Simulation summary

Q: What does DFT (r2SCAN) give for tetragonal CuMn<sub>2</sub>NiSe<sub>4</sub> (P-42m, #111) (remark: doubtful)?
A: The magnetization M is 0.9 Bohr magnetons per atom.

Task: estimate the rev-vdW-DF2 result for CrGaSe3 (P21/m) (spins alternating (010) planes).
Answer: magnetization M 0.0 Bohr magnetons per atom

Q: What does sX-LDA give for Magnéli phase O<sub>17</sub>V<sub>9</sub>?
A: The magnetization M is 0.4 Bohr magnetons per atom.

Q: What does rev-vdW-DF2 give for monoclinic Cr<sub>2</sub>Ga<sub>2</sub>S<sub>5</sub>Se (Cm, #8) (opposite spins on successive (001) layers)?
A: The magnetization M is 0.0 Bohr magnetons per atom.

Q: What does DFT (PBEsol) give for monoclinic N<sub>4</sub>Nb<sub>2</sub>VZr (P2/m, #10) (ferromagnetic)?
A: The magnetization M is 0.1 Bohr magnetons per atom.

Q: What does rSCAN give for tetragonal MnNi<sub>5</sub>PdPt (P4/mmm, #123)?
A: The magnetization M is 1.0 Bohr magnetons per atom.

Q: What does hybrid DFT (HSE06) give for BaYCo2O5 (P4/mmm) (spins alternating (001) planes)?
A: The magnetization M is 0.0 Bohr magnetons per atom.

Task: estimate the hybrid DFT (HSE06) result for trigonal CeLi<sub>3</sub>Sb<sub>2</sub> (P-3m1, #164).
Answer: magnetization M 0.2 Bohr magnetons per atom

Task: estimate the BLYP result for cubic CdCr<sub>2</sub>Te<sub>4</sub> (Fd-3m, #227).
Answer: magnetization M 0.9 Bohr magnetons per atom

Task: estimate the v2-sregTM result for orthorhombic Co<sub>5</sub>Ni (Cmmm, #65).
Answer: magnetization M 1.6 Bohr magnetons per atom

Task: estimate the DFT (PBEsol) result for rhombohedral AcCuF<sub>6</sub> (R-3m, #166) (remark: not the ground state).
Answer: magnetization M 0.2 Bohr magnetons per atom

Q: What does DFT (r2SCAN) give for tetragonal AgCoTi<sub>4</sub> (P4/mmm, #123)?
A: The magnetization M is 0.1 Bohr magnetons per atom.

Task: estimate the DFT (PBEsol) result for hexagonal AgCeCu<sub>2</sub> (P6<sub>3</sub>/mmc, #194).
Answer: magnetization M 0.1 Bohr magnetons per atom

Task: estimate the DFT (PBEsol) result for monoclinic Fe<sub>3</sub>Ni (P2/m, #10).
Answer: magnetization M 2.0 Bohr magnetons per atom

Task: estimate the PBEsol+SOC result for LaCeCu2Ge2 (P-6m2, No. 187).
Answer: magnetization M 0.1 Bohr magnetons per atom

Q: What does hybrid DFT (HSE06) give for tetragonal CuFe<sub>2</sub>MoPt<sub>4</sub> (P4/mmm, #123) (biaxial ε<sub>∥</sub> = +0.75%, (001) plane)?
A: The magnetization M is 1.0 Bohr magnetons per atom.

Task: estimate the BEEF-vdW result for tetragonal GeMnZr (I4/mmm, #139).
Answer: magnetization M 0.8 Bohr magnetons per atom

Q: What does PBEsol+SOC give for tetragonal Cl<sub>4</sub>Li<sub>2</sub>Mn (I-4, #82)?
A: The magnetization M is 0.7 Bohr magnetons per atom.

Q: What does HSE12 give for U2PN2 (P-3m1, No. 164)?
A: The magnetization M is 0.6 Bohr magnetons per atom.

Q: What does SCAN give for orthorhombic Fe<sub>3</sub>Pd<sub>4</sub>Pt (Pmmm, #47)?
A: The magnetization M is 1.4 Bohr magnetons per atom.

Task: estimate the DFT (r2SCAN) result for PuSn (Fm-3m) (remark: not the ground state).
Answer: magnetization M 2.7 Bohr magnetons per atom

Task: estimate the DFT (r2SCAN) result for Ti3VO8 (Immm) (on the lattice of HfTi3O8).
Answer: magnetization M 0.1 Bohr magnetons per atom

Task: estimate the DFT (PBEsol) result for Ba6Ni5O15 (R32) (at 9 GPa).
Answer: magnetization M 0.1 Bohr magnetons per atom

Task: estimate the DFT (PBEsol) result for tetragonal PbPt<sub>2</sub>Pu<sub>2</sub> (P4/mbm, #127).
Answer: magnetization M 2.0 Bohr magnetons per atom

Q: What does WC give for monoclinic Fe<sub>7</sub>ScZr (Cm, #8)?
A: The magnetization M is 1.6 Bohr magnetons per atom.

Task: estimate the r2SCAN+SOC result for Ti3GeO (Pm-3m) (on the lattice of Ti3PbO).
Answer: magnetization M 0.8 Bohr magnetons per atom

Q: What does PBEsol+SOC give for FeNi9Zn2 (P4/mmm)?
A: The magnetization M is 0.5 Bohr magnetons per atom.

Task: estimate the PBEsol+SOC result for Eu2H3Cl (P-3m1) (+1.6% biaxial strain in the (0001) plane).
Answer: magnetization M 2.3 Bohr magnetons per atom

Task: estimate the DFT (LDA) result for cubic Co<sub>7</sub>Ti (Fm-3m, #225) (biaxial ε<sub>∥</sub> = -0.75%, (001) plane).
Answer: magnetization M 1.0 Bohr magnetons per atom

Task: estimate the DFT (r2SCAN) result for tetragonal CrHfPt<sub>6</sub> (P4/mmm, #123).
Answer: magnetization M 0.4 Bohr magnetons per atom

Q: What does r2SCAN+rVV10 give for rhombohedral Cr<sub>3</sub>MnSe<sub>8</sub> (R-3m, #166) (-4.5% equibiaxial strain in (0001), other strain components zero)?
A: The magnetization M is 0.8 Bohr magnetons per atom.

Task: estimate the DFT (PBEsol) result for Ni3In (P63/mmc) (at 16 GPa).
Answer: magnetization M 0.1 Bohr magnetons per atom